Calculated properties

Compound; Space group; Theory; Calculated bandgap energy [eV]
AuMgBr; P-3m1, no. 164; HSE06; 0.67
Ta2Ni3P; P63/mmc; r2SCAN; 0.00
RbLi5O2F2; C222; PBE; 3.63
AlAuTe2; Ibam, no. 72; an optimally tuned hybrid with spin-orbit coupling; 1.61